Simulation summary

crystal & symmetry & case & functional & remark & result \\
\hline
TiN (titanium(III) nitride) & No. 225 & Be impurity, rich limits set by the pure elements or spontaneous vacancies, ignoring other compounds & optB86b-vdW on r2SCAN geometries & the same calculation in r2SCAN missed its lab check & equilibrium activation energy for diffusion by the Ti vacancy mechanism, relative to its most stable site (Ti-rich limit) 5.47 eV; equilibrium E$_{a}$ for N-vacancy-assisted diffusion from the ground-state site, Ti-rich 2.64 eV; equilibrium E$_{a}$ for Ti-vacancy-assisted diffusion from the ground-state site, N-rich 2.96 eV; equilibrium activation energy for diffusion by the N vacancy mechanism, relative to its most stable site (N-rich limit) 10.19 eV \\
Ti5Si3 & P63/mcm & dissolved Nb, rich limits set by the pure elements or spontaneous vacancies, ignoring other compounds & r²SCAN & this method missed its lab check & equilibrium activation energy for diffusion by the Ti vacancy mechanism, relative to its most stable site (Ti-rich limit) 6.01 eV; equilibrium E$_{a}$ for Ti-vacancy-assisted diffusion from the ground-state site, Si-rich 4.71 eV \\
TiSi (titanium monosilicide) & No. 62 & Sc impurity, rich limits set by the pure elements or spontaneous vacancies, ignoring other compounds & optB86b-vdW on r2SCAN geometries & the same calculation in r2SCAN missed its lab check & equilibrium activation energy for diffusion by the Ti vacancy mechanism, relative to its most stable site (Ti-rich limit) 6.36 eV; equilibrium E$_{a}$ for Ti-vacancy-assisted diffusion from the ground-state site, Si-rich 4.81 eV \\
Ti$_{2}$N (dititanium nitride) & No. 136 & Zn impurity, rich limits set by the pure elements or spontaneous vacancies, ignoring other compounds & r²SCAN & this method missed its lab check & equilibrium activation energy for diffusion by the Ti vacancy mechanism, relative to its most stable site (Ti-rich limit) 6.03 eV; equilibrium E$_{a}$ for Ti-vacancy-assisted diffusion from the ground-state site, N-rich 3.62 eV \\
TiC & Fm-3m & dissolved Hf, rich limits set by the pure elements or spontaneous vacancies, ignoring other compounds & RPBE on r2SCAN geometries & the same calculation in r2SCAN missed its lab check; this route is in doubt & equilibrium activation energy for diffusion by the Ti vacancy mechanism, relative to its most stable site (Ti-rich limit) 9.76 eV; equilibrium E$_{a}$ for Ti-vacancy-assisted diffusion from the ground-state site, C-rich 9.26 eV \\